1. BeNiF6 (space group R-3): hybrid DFT (HSE06) heat of formation -2.07 eV/atom
2. NaBe2P2 (space group P-3m1): DFT (r2SCAN) heat of formation -0.41 eV/atom
3. ZnThN2 (space group Cmcm): DFT (r2SCAN) heat of formation -1.10 eV/atom
4. LiAu3 (space group Pm-3m): DFT (PBEsol) heat of formation -0.36 eV/atom
5. grumiplucite (Bi2HgS4): DFT (r2SCAN) heat of formation -0.39 eV/atom
6. K2LiCaAu (space group P4/nmm): DFT (r2SCAN) heat of formation -0.35 eV/atom
7. KPd2Se3 (space group R-3m): optB86b-vdW heat of formation -0.59 eV/atom
8. TiBi (space group P4/nmm): DFT (r2SCAN) heat of formation -0.21 eV/atom
9. TlOBr (space group C2/m): r2SCAN+rVV10 heat of formation -0.71 eV/atom
10. Rb2SnCl4 (space group C2/m): r2SCAN+rVV10 heat of formation -1.83 eV/atom
11. stannite Cu2MnSnSe4: DFT (r2SCAN) heat of formation -0.49 eV/atom
12. Pd2SBr2 (space group I4_1/amd): r2SCAN+rVV10 heat of formation -0.37 eV/atom
13. BaAl2S4 (space group I422): DFT (r2SCAN) heat of formation -1.73 eV/atom
14. LiSbS2 (space group Cmc2_1): r2SCAN+rVV10 heat of formation -0.75 eV/atom
15. LiRuPdGe (space group Pnma): DFT (r2SCAN) heat of formation -0.44 eV/atom
16. Ba4Ta2WO12 (space group R-3m): DFT (r2SCAN) heat of formation -3.14 eV/atom
17. RbHTe (space group P6_3mc): DFT (r2SCAN) heat of formation -0.62 eV/atom
18. LiZn4N3 (space group R-3m): DFT (r2SCAN) heat of formation -0.12 eV/atom
19. EuNbN2 (space group R-3m): DFT (r2SCAN) heat of formation -1.34 eV/atom
20. Zr2TiGeO8 (space group I-4): DFT (r2SCAN) heat of formation -3.17 eV/atom
21. CdCl (space group P21/m): r2SCAN+rVV10 heat of formation -0.99 eV/atom
22. Sc2WO6 (space group P42/mnm): DFT (r2SCAN) heat of formation -3.20 eV/atom
23. ZrTcSb (space group I4/mmm): DFT (r2SCAN) heat of formation -0.55 eV/atom
24. Li2Hg3PbBi4 (space group P4/mmm): DFT (PBEsol) heat of formation -0.14 eV/atom